Simulation summary

W2S3Se (P21/m), sheet, 2 layers by HSEsol -> ionization energy 5.40 eV